First-principles data

Zn6CuGaTi4 in #13, periodic 2/2 multilayer
functional: r²SCAN
average distance from Ga to its 6 nearest neighbors: 2.523 angstrom
average distance from Cu to its 6 nearest neighbors: 2.479 angstrom

ordered CuAl0.5Ga0.5O2 in #10, periodic 1/1 multilayer
functional: HSE06
average distance from Ga to its 6 nearest neighbors: 1.979 angstrom
average distance from Al to its 6 nearest neighbors: 1.922 angstrom